At the HSE06+D3 level, orthorhombic C₅H₇I₂N₅ (Pnma, orthorhombic) shows a calculated smallest direct gap of 2.857 eV.
At the SOGGA level, monoclinic C₂H₈FN₄O₄P (Cc, monoclinic) (under uniaxial strain of -0.5% in the [001] direction) shows a calculated smallest direct gap of 5.058 eV.
According to HSE06@PBE, trigonal HgTe₆Zn₅ (P3m1, trigonal) has a calculated smallest direct gap of 1.216 eV.
According to PBE0, monoclinic BeCuGaSe₃ (Cc, monoclinic) (+1% (001) biaxial strain, out-of-plane dimension fixed) has a calculated smallest direct gap of 2.666 eV.
According to evGW0@r2SCAN, Ca2PbO4 (I4/mmm) (on the lattice of Ca2ZrO4) has a calculated smallest direct gap of 3.591 eV.
At the HSE12s level, orthorhombic C₂N₂S₃ (Pnma, orthorhombic) (external pressure of 6 GPa) shows a calculated smallest direct gap of 3.553 eV and a hole mass (harmonic mean over directions) of 1.669 m_e.
According to HSE06 hybrid DFT, orthorhombic S₃Se₄Zn₇ (Imm2, orthorhombic) (+0.5% (001) biaxial strain) has a calculated smallest direct gap of 2.583 eV.
According to rVV10, monoclinic C₂N₄O₄Te₃ (C2/c, monoclinic) (+2.4% [010] uniaxial strain, lateral dimensions fixed) has a calculated smallest direct gap of 0.486 eV.
At the AK13 level, rhombohedral Bi₂PbS₄ (R3̄m, rhombohedral) shows a calculated smallest direct gap of 1.811 eV.
According to HSE06 hybrid DFT, BaSi4O9 (C2) has a calculated smallest direct gap of 6.228 eV, a shear modulus (Hill average) of 66.27 GPa, a Young's modulus (Hill average) of 174.2 GPa, a Poisson's ratio (Hill average) of 0.315, a longitudinal speed of sound in a polycrystal of 7.715 km/s and a transverse speed of sound in a polycrystal of 4.013 km/s.
According to HSE06 hybrid DFT, CO2 (Cc) has a calculated smallest direct gap of 9.674 eV.
According to r2SCAN meta-GGA, trigonal Cs₆OTe₂ (P3̄m1, trigonal) (external pressure of 0.5 GPa) has a calculated smallest direct gap of 2.231 eV.
At the r2SCAN meta-GGA level, triclinic Cd₄HgTe₆Zn (P1, triclinic) shows a calculated smallest direct gap of 0.903 eV.
At the HSE12 level, orthorhombic PbRb₂S₂ (Ibam, orthorhombic) shows a calculated smallest direct gap of 2.410 eV.
According to r2SCAN meta-GGA, trigonal Mg₂Sb₂Zn (P3m1, trigonal) has a calculated smallest direct gap of 1.104 eV.
At the B1WC level, Y2ScAlO6 (R-3) shows a calculated smallest direct gap of 5.852 eV and a median energy of the optical transitions of 10.13 eV.
At the HISS level, tetragonal Li₄O₄Pt (I4/m, tetragonal) (remark: doubtful: it relaxed to a cell whose proportions differ from the given one's by over 8%) shows a calculated smallest direct gap of 1.871 eV, a shear modulus (Hill average) of 34.74 GPa, a Young's modulus (Hill average) of 89.98 GPa, an elastic constant C11 of 96.05 GPa, an elastic constant C12 of 48.01 GPa and an elastic constant C13 of 65.37 GPa.
At the HSE06+D3(BJ) level, triclinic C₂₂H₁₈O₂ (P1̄, triclinic) (external pressure of 3 GPa) shows a calculated smallest direct gap of 2.971 eV.
According to r2SCAN+rVV10, triclinic C₂₆H₃₄N₄ (P1̄, triclinic) (external pressure of 2 GPa) has a calculated smallest direct gap of 1.687 eV.
According to TPSSh, K3SbO4 (P-43n) (-4.5% biaxial strain in the (001) plane) has a calculated smallest direct gap of 4.185 eV.
According to HSE06+D3(BJ), C5H5NS3 (P-1) has a calculated smallest direct gap of 2.798 eV.
At the HSE06 hybrid DFT level, rhombohedral B₂In₂N₅Sc (R3m, rhombohedral) (same cell size and shape as In₂GaB₂N₅) shows a calculated smallest direct gap of 2.234 eV.
At the DD-r2SCANH level, triclinic C₁₁H₁₇NO₃ (P1, triclinic) (under uniaxial strain of -1.5% in the [001] direction) shows a calculated smallest direct gap of 7.739 eV.
According to OFR2, cubic As₃Rh₄SbZr₄ (P4̄3m, cubic) (under uniaxial strain of -1.5% in the [001] direction) has a calculated smallest direct gap of 1.344 eV.
In experiments on C (diamond, Fd-3m), the smallest direct gap is 7.3 eV (Γ25'v to Γ15c). According to HSE06 hybrid DFT, M-carbon (C) (C2/m, monoclinic) has a calculated smallest direct gap of 5.836 eV.
According to CAM-B3LYP, ZnCdSe4 (P21/c) (+4.5% shear strain between [001] and [010]) has a calculated smallest direct gap of 4.586 eV.
According to GW (G0W0@HSE06), trigonal AlAsInP (P3m1, trigonal) has a calculated smallest direct gap of 1.867 eV.
At the DFT-LDA level, cubic Ge₆O₈Si (F4̄3m, cubic) shows a calculated smallest direct gap of 2.586 eV.
According to DD-r2SCANH, rhombohedral AsBaBrCa (R3̄m, rhombohedral) has a calculated smallest direct gap of 3.407 eV.
At the HSE06 hybrid DFT level, Au2GeSe3 (Cc) shows a calculated smallest direct gap of 1.329 eV.
At the DFT-LDA level, monoclinic Al₃BNP₃ (Cm, monoclinic) (-1% (010) biaxial strain) shows a calculated smallest direct gap of 0.299 eV.
According to HSE06 hybrid DFT, trigonal BeCd₅Te₆ (P3m1, trigonal) (-2.4% (112̄0) biaxial strain) has a calculated smallest direct gap of 1.760 eV.